Simulation summary

| formula | symmetry | functional | total-energy difference E − E_Ia-3 [meV atom⁻¹] |
|---|---|---|---|
| corundum-type diindium trioxide | R-3c | PBEsol | 24.64 |